DFT results

With harmonic transition-state theory on rev-vdW-DF2, we obtain for the surface step RuCl₄* + H* → RuCl₃* + HCl* on the Al/Ru-terminated (110) face of RuAl (remark: this method missed its lab check on barriers; only an estimate, as no saddle converged) a lg(k_f/s⁻¹) at 200 °C, site-normalised, unit coverages of -9.8, a lg(k_f/s⁻¹) at 300 °C, site-normalised, unit coverages of -5.3, a lg(k_f/s⁻¹) at 400 °C, site-normalised, unit coverages of -2.2 and a 300 °C reverse rate constant per site at unit coverages, log10(k/s⁻¹) of 10.0.
With harmonic transition-state theory on rev-vdW-DF2, we obtain for the reaction Rh(MeCp)(chd)* → Rh(cyclo[CH2CHCHCHCHCH])(MeCp)* + H* on Rh(111) precovered with 10.2 H per nm² (1.57 nm² cell, chd: 1,3-cyclohexadiene) (remark: this method missed its lab check on clean surfaces' barriers; may be too fast, as any rise to the separated fragments isn't counted) a log₁₀ of the forward rate constant k_f (s⁻¹) at 200 °C of 6.0, a log₁₀ of the forward rate constant k_f (s⁻¹) at 300 °C of 7.2 and a log₁₀ of the forward rate constant k_f (s⁻¹) at 400 °C of 8.0.
With harmonic transition-state theory on RPBE//rev-vdW-DF2, we obtain for the elementary step *N₂H₄ → 2 *NH₂ on Mo(110) in the presence of 2.9 preadsorbed (CH₃)₃CN species per nm² (supercell area of 1.75 nm²) a log₁₀ of the forward rate constant k_f (s⁻¹) at 200 °C of 9.3, a log₁₀ of the forward rate constant k_f (s⁻¹) at 300 °C of 10.0, a log₁₀ of the forward rate constant k_f (s⁻¹) at 400 °C of 10.5 and a 300 °C reverse rate constant per site at unit coverages, log10(k/s⁻¹) of -15.5.
Calculations on CHCHCO(a) → CHCHC(a) + O(a) on the Ir(100) facet with harmonic transition-state theory on optB88-vdW//rev-vdW-DF2 (remark: the same calculation in rev-vdW-DF2 missed its lab check on barriers) yield a log₁₀ of the forward rate constant k_f (s⁻¹) at 200 °C of 3.1, a log₁₀ of the forward rate constant k_f (s⁻¹) at 300 °C of 4.6, a log₁₀ of the forward rate constant k_f (s⁻¹) at 400 °C of 5.7 and a 300 °C reverse rate constant per site at unit coverages, log10(k/s⁻¹) of 6.0.
With harmonic transition-state theory on optB88-vdW//rev-vdW-DF2, we obtain for the decomposition of adsorbed Ta(CH₃O)₂(NH₂) to adsorbed Ta(CH₃O)₂(NH) and adsorbed H on the nitrogen-terminated (10-11) face of ε-TaN (remark: the same calculation in rev-vdW-DF2 missed its lab check on barriers; the barrier may be too low, as DFT didn't follow the whole path) a log₁₀ of the forward rate constant k_f (s⁻¹) at 200 °C of 8.8, a log₁₀ of the forward rate constant k_f (s⁻¹) at 300 °C of 9.7, a log₁₀ of the forward rate constant k_f (s⁻¹) at 400 °C of 10.3 and a 300 °C reverse rate constant per site at unit coverages, log10(k/s⁻¹) of -5.4.
Calculations on the elementary step Al(C₂H₅)₃* → Al(C₂H₅)₂* + C₂H₅* on CoAl(110) (Al/Co termination) precovered with 2.2 CH₂CHCH₂ per nm² (supercell area of 0.91 nm²) with harmonic transition-state theory on rev-vdW-DF2 (remark: this method missed its lab check on clean surfaces' barriers; an adsorbed state may be short-lived; no saddle, as the path falls straight to the products; may be too fast, as any rise to the separated fragments isn't counted) yield a log₁₀ of the forward rate constant k_f (s⁻¹) at 200 °C of 9.8, a log₁₀ of the forward rate constant k_f (s⁻¹) at 300 °C of 10.0 and a log₁₀ of the forward rate constant k_f (s⁻¹) at 400 °C of 10.2.
With harmonic transition-state theory on rev-vdW-DF2, we obtain for the breakup of surface-bound CH₃OH into adsorbed CH₃ and OH fragments on the (10-15) face of ruthenium already carrying 8.9 CO per square nanometer (supercell area of 1.35 nm²) (remark: this method missed its lab check on clean surfaces' barriers; the layer rearranges into a higher form than its reference, and a lower one may exist; the search may have missed a lower arrangement of the layer) a log₁₀ of the forward rate constant k_f (s⁻¹) at 200 °C of -2.5, a log₁₀ of the forward rate constant k_f (s⁻¹) at 300 °C of 0.3, a log₁₀ of the forward rate constant k_f (s⁻¹) at 400 °C of 2.3, a 300 °C reverse rate constant per site at unit coverages, log10(k/s⁻¹) of -5.3 and a log10(s_r) at 300 °C, with s_r the reactive sticking coefficient without blocking by the layer of -9.3.
Calculations on the reaction CHNH* → CH* + NH* on Al/Cu-terminated η2-CuAl(001) (axes b < c < a) with harmonic transition-state theory on r2SCAN+rVV10//rev-vdW-DF2 (remark: the same calculation in rev-vdW-DF2 missed its lab check on barriers) yield a log₁₀ of the forward rate constant k_f (s⁻¹) at 200 °C of -4.0, a log₁₀ of the forward rate constant k_f (s⁻¹) at 300 °C of -0.9, a log₁₀ of the forward rate constant k_f (s⁻¹) at 400 °C of 1.2 and a 300 °C reverse rate constant per site at unit coverages, log10(k/s⁻¹) of -0.8.
Calculations on CH₂CCN* → CH₂CC* + N* on Al/Cu-terminated θ-CuAl₂(101) with harmonic transition-state theory on r2SCAN+rVV10//rev-vdW-DF2 (remark: the same calculation in rev-vdW-DF2 missed its lab check on barriers) yield a log₁₀ of the forward rate constant k_f (s⁻¹) at 200 °C of 4.5, a log₁₀ of the forward rate constant k_f (s⁻¹) at 300 °C of 5.9 and a log₁₀ of the forward rate constant k_f (s⁻¹) at 400 °C of 6.8.
Calculations on the reaction Hf(N(CH3)2)2CpN* → Hf(N(CH3)2)CpN* + N(CH3)2* on Hf/N-terminated HfN(100) with harmonic transition-state theory on RPBE//rev-vdW-DF2 yield a log₁₀ of the forward rate constant k_f (s⁻¹) at 200 °C of 7.8, a log₁₀ of the forward rate constant k_f (s⁻¹) at 300 °C of 8.7, a log₁₀ of the forward rate constant k_f (s⁻¹) at 400 °C of 9.4 and a 300 °C reverse rate constant per site at unit coverages, log10(k/s⁻¹) of 0.6.
Calculations on H loss from PH₃* to give PH₂* and H* on the Si-terminated (10-11) facet of hexagonal-phase MoSi₂ with harmonic transition-state theory on RPBE//rev-vdW-DF2 yield a log₁₀ of the forward rate constant k_f (s⁻¹) at 200 °C of 8.4, a log₁₀ of the forward rate constant k_f (s⁻¹) at 300 °C of 9.2, a log₁₀ of the forward rate constant k_f (s⁻¹) at 400 °C of 9.7 and a reactive sticking coefficient at 300 °C (log10) of -4.3.
Calculations on CH₃N(CH₃)CHCH₂* → N(CH₃)₂* + CH₂CH* on Al-terminated NiAl(100) with harmonic transition-state theory on RPBE//rev-vdW-DF2 yield a log₁₀ of the forward rate constant k_f (s⁻¹) at 200 °C of 5.5, a log₁₀ of the forward rate constant k_f (s⁻¹) at 300 °C of 7.1, a log₁₀ of the forward rate constant k_f (s⁻¹) at 400 °C of 8.2, a 300 °C reverse rate constant per site at unit coverages, log10(k/s⁻¹) of 0.3 and a reactive sticking coefficient at 300 °C (log10) of -1.8.
Calculations on the reaction Pt(CH3)3(Cp)* → Pt(CH3)3* + (Cp)* on Si-terminated PtSi(011) (axes b < a < c) precovered with 3.8 CH3 per nm² (supercell area of 1.58 nm²) with harmonic transition-state theory on r2SCAN+rVV10//rev-vdW-DF2 (remark: the same calculation in rev-vdW-DF2 missed its lab check on clean surfaces' barriers; the barrier may be too high, as the path starts above the reactants' lowest state; the saddle has no imaginary mode on a rigid slab; may be too fast, as any rise to the separated fragments isn't counted; further bonds break past the saddle) yield a log₁₀ of the forward rate constant k_f (s⁻¹) at 200 °C of -1.5, a log₁₀ of the forward rate constant k_f (s⁻¹) at 300 °C of 1.1, a log₁₀ of the forward rate constant k_f (s⁻¹) at 400 °C of 2.8 and a log10(s_r) at 300 °C, with s_r the reactive sticking coefficient without blocking by the layer of -2.3.
Calculations on the reaction Ti(N(CH3)2)4* → Ti(N(CH3)2)3* + N(CH3)2* on Si/Ti-terminated Ti5Si3(0001) with harmonic transition-state theory on optB88-vdW//rev-vdW-DF2 (remark: the same calculation in rev-vdW-DF2 missed its lab check on barriers; the program warned about an electronic state) yield a log₁₀ of the forward rate constant k_f (s⁻¹) at 200 °C of 4.7, a log₁₀ of the forward rate constant k_f (s⁻¹) at 300 °C of 5.9, a log₁₀ of the forward rate constant k_f (s⁻¹) at 400 °C of 6.7, a 300 °C reverse rate constant per site at unit coverages, log10(k/s⁻¹) of -3.8 and a reactive sticking coefficient at 300 °C (log10) of 0.0.
Calculations on CH₂CHCHC(a) → CHCHCHC(a) + H(a) on the Co(0001) facet with harmonic transition-state theory on RPBE//rev-vdW-DF2 yield a log₁₀ of the forward rate constant k_f (s⁻¹) at 200 °C of 7.8, a log₁₀ of the forward rate constant k_f (s⁻¹) at 300 °C of 8.7, a log₁₀ of the forward rate constant k_f (s⁻¹) at 400 °C of 9.3 and a 300 °C reverse rate constant per site at unit coverages, log10(k/s⁻¹) of 7.6.
With harmonic transition-state theory on RPBE//rev-vdW-DF2, we obtain for SiH₂I₂* → SiH₂I* + I* on Br-precovered, Si-terminated tetragonal WSi₂(112) (6.4 Br/nm²) (supercell area of 1.24 nm²) (remark: the surface itself rearranges; the layer has a lower arrangement that the search missed; the layer rearranges into a higher form than its reference, and a lower one may exist; the reactant is unbound in this method, so this means little) a log₁₀ of the forward rate constant k_f (s⁻¹) at 200 °C of -18.9, a log₁₀ of the forward rate constant k_f (s⁻¹) at 300 °C of -13.5 and a log₁₀ of the forward rate constant k_f (s⁻¹) at 400 °C of -9.7.
Calculations on AlI₃* → AlI₂* + I* on Cl-precovered, Al-terminated Al₃Ti(110) (10.0 Cl/nm²) (supercell area of 1.4 nm²) with harmonic transition-state theory on rev-vdW-DF2 (remark: this method missed its lab check on clean surfaces' barriers; the surface itself rearranges; the layer has a lower arrangement that the search missed; may include a further rebuilding of the surface; may be too fast, as any rise to the separated fragments isn't counted) yield a log₁₀ of the forward rate constant k_f (s⁻¹) at 200 °C of -2.1, a log₁₀ of the forward rate constant k_f (s⁻¹) at 300 °C of 0.5 and a log₁₀ of the forward rate constant k_f (s⁻¹) at 400 °C of 2.3.
Calculations on the reaction Al(CH3CH(CH2)CH3)(dmap)* → Al(dmap)* + CH3CH(CH2)CH3* on Al-terminated Ni2Al3(10-11) (dmap: 1-dimethylamino-2-propoxide) with harmonic transition-state theory on rev-vdW-DF2 (remark: this method missed its lab check on barriers) yield a log₁₀ of the forward rate constant k_f (s⁻¹) at 200 °C of 1.9, a log₁₀ of the forward rate constant k_f (s⁻¹) at 300 °C of 3.8, a log₁₀ of the forward rate constant k_f (s⁻¹) at 400 °C of 5.1 and a 300 °C reverse rate constant per site at unit coverages, log10(k/s⁻¹) of 2.8.
With harmonic transition-state theory on RPBE//rev-vdW-DF2, we obtain for CHNH₂(ads) → NH₂(ads) + CH(ads) on Al-terminated ZrAl3-type ZrAl₃(110) a log₁₀ of the forward rate constant k_f (s⁻¹) at 200 °C of 6.8, a log₁₀ of the forward rate constant k_f (s⁻¹) at 300 °C of 8.0, a log₁₀ of the forward rate constant k_f (s⁻¹) at 400 °C of 8.9 and a 300 °C reverse rate constant per site at unit coverages, log10(k/s⁻¹) of -7.5.
Calculations on the reaction dmap* → CH3N(CH3)CH2C(CH3)O* + H* on Ni/Si-terminated NiSi(111) precovered with 10.4 O per nm² (1.16 nm² cell, dmap: 1-dimethylamino-2-propoxide) with harmonic transition-state theory on optB88-vdW//rev-vdW-DF2 (remark: the same calculation in rev-vdW-DF2 missed its lab check on clean surfaces' barriers; the surface itself rearranges; the layer rearranges into a lower form than its reference; the layer has a lower arrangement that the search missed; counts from the reactant's rearranged layer; the search may have missed a lower arrangement of the layer; may include a further rebuilding of the surface) yield a log₁₀ of the forward rate constant k_f (s⁻¹) at 200 °C of -4.7, a log₁₀ of the forward rate constant k_f (s⁻¹) at 300 °C of -1.5 and a log₁₀ of the forward rate constant k_f (s⁻¹) at 400 °C of 0.7.
Calculations on the dissociative step SiH₂SiH₂* → 2 SiH₂* on the Si-terminated Mo₃Si(110) slab precovered to 5.9 O nm⁻² (supercell area of 1.35 nm²) with harmonic transition-state theory on r2SCAN+rVV10//rev-vdW-DF2 (remark: the same calculation in rev-vdW-DF2 missed its lab check on clean surfaces' barriers; an adsorbate has partly split; the saddle has no imaginary mode on a rigid slab; the layer rearranges into a higher form than its reference, and a lower one may exist) yield a log₁₀ of the forward rate constant k_f (s⁻¹) at 200 °C of 8.3, a log₁₀ of the forward rate constant k_f (s⁻¹) at 300 °C of 9.1 and a log₁₀ of the forward rate constant k_f (s⁻¹) at 400 °C of 9.6.
With harmonic transition-state theory on optB88-vdW//rev-vdW-DF2, we obtain for the decomposition of adsorbed CH₃F to adsorbed CH₃ and adsorbed F on silicon-terminated HfSi(210) (indexed with b < c < a) (remark: the same calculation in rev-vdW-DF2 missed its lab check on barriers; a structure isn't fully relaxed) a log₁₀ of the forward rate constant k_f (s⁻¹) at 200 °C of 9.3, a log₁₀ of the forward rate constant k_f (s⁻¹) at 300 °C of 10.1, a log₁₀ of the forward rate constant k_f (s⁻¹) at 400 °C of 10.7, a 300 °C reverse rate constant per site at unit coverages, log10(k/s⁻¹) of -5.1 and a reactive sticking coefficient at 300 °C (log10) of -0.1.